Compound & Symmetry & System & Theory & Remark & Top optical phonon [cm⁻¹] \\
\hline
C4Si3Ti & #156 & - & PBEsol & without LO-TO splitting & 853 \\
B2 AgMg & #221 & at 5 GPa & PET-MAD-S 1.6 (machine-learned potential) & without LO-TO splitting & 236 \\
beta-brass (CuZn) & Pm-3m & - & PET-OMat-S (machine-learned potential) & without LO-TO splitting & 195 \\
AlCuTi2 & #99 & - & PBEsol & without LO-TO splitting & 296 \\